Computed values

Cu substituting for Ir (CuIr) in Mo6IrPt in Pm-3 (on 1 of 4 sublattice sites) was studied in DFT (PBEsol), where its substitutional energy equals 0.70 eV.
A (001)-oriented surface of Ti2AlO5 in Cmcm (4.8 Å thick film) was studied in optPBE-vdW, where its density of states within about 0.2 eV of the Fermi energy equals 0.561 states/eV per atom.
A (100)-oriented surface of ZrRhPdAl in I-4m2 (8.3 Å thick film) was studied in AM05, where its density of states within about 0.2 eV of the Fermi energy equals 0.626 states/eV per atom.
Within DFT (PBEsol), Sc2FeAl4Ge2 in I4/mmm is found to have a density of states within about 0.2 eV of the Fermi energy of 0.449 states/eV per atom, an isotropic shear modulus μ (Hill approximation) of 58.87 GPa, an E_Hill of 148.1 GPa, an elastic constant C11 of 179.1 GPa, an elastic constant C12 of 61.91 GPa and an elastic constant C13 of 58.42 GPa.